{"compound": "the reactant complex of the gas-phase protolysis RuCl4 + HN(CH3)2 → Ru(N(CH3)2)Cl3 + HCl", "system": "singlet", "method": "ωB97X-D3(BJ)", "remark": "spin-contaminated", "overall charge on the first reactant's atoms by Hirshfeld (stockholder) partitioning [e]": -0.20, "absolute net spin population of the first-reactant fragment": 0.00}